DFT results

## FeCo4Al (space group C2/m, No. 12)
r2SCAN meta-GGA results
site magnetic moment (max.): 2.99 μ_B
magnetic polarization J: 1.65 T
spin polarization ratio at the Fermi energy (absolute value): 60 %
lowest energy among non-FM spin configurations, referenced to FM: 58 meV per magnetic atom

## TlFeF6 (space group R-3, No. 148)
HSE06 hybrid DFT results
site magnetic moment (max.): 4.13 μ_B
magnetic polarization J: 0.00 T
lowest energy among non-FM spin configurations, referenced to FM: -10 meV per magnetic atom

## Fe7PdSe16 (space group R-3)
r2SCAN meta-GGA results
site magnetic moment (max.): 0.45 μ_B
magnetic polarization J: 0.05 T

## CaNbF6 (space group R-3m, No. 166)
r2SCAN meta-GGA results
remark: the magnetic order is undecided
site magnetic moment (max.): 0.49 μ_B
magnetic polarization J: 0.08 T
lowest energy among non-FM spin configurations, referenced to FM: 0.0 meV per magnetic atom